Computed values

FeNiZnSn in P4mm, (110) surface, 6.4 Å film by WC (remark: doubtful: it includes the strain energy of another functional's geometry) => surface formation energy 1.23 J m⁻²
rhombohedral Ni$_{2}$Cu$_{3}$ in R$\bar{3}$m, (10$\bar{1}$1) surface, 6.5 Å film by MEAM (force field) => surface formation energy 1.58 J m⁻²
cubic MoAl$_{12}$ in Im$\bar{3}$, (001) surface, 3.8 Å film by LDA (remark: doubtful: it includes the strain energy of another functional's geometry) => surface formation energy 1.49 J m⁻²
TaNbN2 in Imm2, (100) surface, 5.9 Å film by rev-vdW-DF2 (remark: doubtful: it includes the strain energy of another functional's geometry) => surface formation energy 3.37 J m⁻²
β-tungsten monoboride in Cmcm, (001) surface, 9.3 Å film by PBE => surface formation energy 3.45 J m⁻²
monoclinic SrVN$_{2}$ in P2$_{1}$/c, (010) surface, 3.7 Å film by MS2 (remark: doubtful: it includes the strain energy of another functional's geometry) => surface formation energy 1.05 J m⁻²
tetragonal NbAs (niobium arsenide) in I4$_{1}$md, (100) surface, 3.4 Å film by MACE-MPA-0 (machine-learned potential) => surface formation energy 1.64 J m⁻²
TaWN2 in Imm2, (100) surface, 7.3 Å film by PBEsol (remark: doubtful: it includes the strain energy of another functional's geometry) => surface formation energy 2.68 J m⁻²
monoclinic MgAl$_{5}$ in C2/m, (010) surface, 5.8 Å film by SevenNet-0 (machine-learned potential) => surface formation energy 0.69 J m⁻²
tetragonal SiO$_{2}$ (silica) in I$\bar{4}$, (110) surface, 18.8 Å film by MACE-MPA-0 (machine-learned potential) (remark: doubtful) => surface formation energy 1.56 J m⁻²; vs experiment: SiO2 (phase not stated): mean surface energy = 0.287 J/m² (surface free energy in vacuo)
hexagonal ordered Mg$_{1.5}$Zn$_{0.5}$In in P$\bar{6}$2m, (010) surface, 5.0 Å film by r2SCAN => surface formation energy 0.62 J m⁻²
orthorhombic MgCdZn$_{2}$O$_{4}$ in Amm2, (010) surface, 12.0 Å film by PBE => surface formation energy 2.18 J m⁻²
trigonal CaAlAs in P3m1, (11$\bar{2}$0) surface, 7.9 Å film by PET-MAD-S 1.6 (machine-learned potential) => surface formation energy 0.75 J m⁻²
rock-salt potassium fluoride, (001) surface, 5.3 Å film by WC (remark: doubtful: it includes the strain energy of another functional's geometry) => surface formation energy 0.17 J m⁻²
L12 MnZn$_{3}$, (111) surface, 6.6 Å film by PBE (remark: not the ground state) => surface formation energy 1.04 J m⁻²
cubic MnZn in Pm$\bar{3}$m, (110) surface, 17.0 Å film by PET-OMat-S (machine-learned potential) (remark: not the ground state) => surface formation energy 1.40 J m⁻²
monoclinic TiSiO$_{4}$ (titanium orthosilicate) in P2$_{1}$, (001) surface, 4.8 Å film by PBE (remark: doubtful: it includes the strain energy of another functional's geometry) => surface formation energy 1.21 J m⁻²
karrooite (MgTi2O5) in Cmcm, (001) surface, 15.2 Å film by r2SCAN+rVV10 (remark: doubtful: it includes the strain energy of another functional's geometry) => surface formation energy 1.58 J m⁻²
chalcopyrite ZnSiP2 in I-42d, (110) surface, 5.7 Å film by PBEsol => surface formation energy 0.98 J m⁻²
tetragonal LaPd$_{2}$Sb$_{2}$ in P4/nmm, (100) surface, 9.3 Å film by PBEsol => surface formation energy 0.88 J m⁻²
epsilon-FeSi in P213, (001) surface, 11.0 Å film by optB86b-vdW (remark: doubtful: it includes the strain energy of another functional's geometry) => surface formation energy 2.75 J m⁻²
rhombohedral Pb$_{4}$SnS$_{5}$ in R$\bar{3}$m, (11$\bar{2}$0) surface, 8.4 Å film by PET-OMat-S (machine-learned potential) => surface formation energy 0.22 J m⁻²
t-hafnium oxide, (101) surface, 8.8 Å film by PBE (remark: doubtful: it includes the strain energy of another functional's geometry) => surface formation energy 1.02 J m⁻²
arsenopyrite-type RuSbS, (001) surface, 5.7 Å film by PBEsol => surface formation energy 1.13 J m⁻²